According to revPBE, HfNbSi2 (Pmc21, orthorhombic) (remark: doubtful: it includes the strain energy of another functional's geometry) has a ΔH_f of -0.67 eV per atom.

At the PET-MAD-S 1.6 (machine-learned potential) level, InAuCu (Imma) shows a V/N of 17.4 Å3/atom.